First-principles data

V2SnPt2S10 (space group Cm)
functional: r2SCAN+D3(BJ)
mean atomic volume: 19.2 Å³ per atom

HfZrSn₂S₈ (space group P2/m), +2.25% shear strain between [100] and [010]
functional: DFT-LDA
remark: doubtful: the gap is so narrow that the bands may be crossed or inverted
computed Eg: 0.08 eV

LaSnSbO₆ (space group P3̄1c)
functional: TM
enthalpy of formation: -2.32 eV per atom

Sr₂LiAuIn₄ (space group Amm2)
functional: HSE06 hybrid DFT
mean atomic volume: 26.2 Å³ per atom

ordered HfSe₀.₅S₀.₅ (space group P3̄m1)
functional: r2SCAN meta-GGA
mean atomic volume: 18.0 Å³ per atom

LaGa2 (space group P6/mmm), -3.6% biaxial strain in the (11-20) plane
functional: PET-MAD-S 1.6 (machine-learned potential)
lowest ω_opt(Γ) (< 0 if imaginary): -39.25 cm⁻¹

WV₃O₈ (space group P2/m)
functional: DFT (PBEsol)
N(E) within ~0.4 eV of EF: 0.481 states/eV per atom
spin polarization ratio near the Fermi energy: 62.75 %
maximum local spin moment: 1.337 Bohr magnetons

Pt3Cu2 (space group R-3m), at 20 GPa
functional: HISS
computed Eg: 0.00 eV